{"formula": "Hf5O9S", "sg": "P21/c, no. 14", "case": "face: (5 1 1)", "xc": "DFT (r2SCAN)", "relative area of the {511} form in the equilibrium morphology [%]": 24}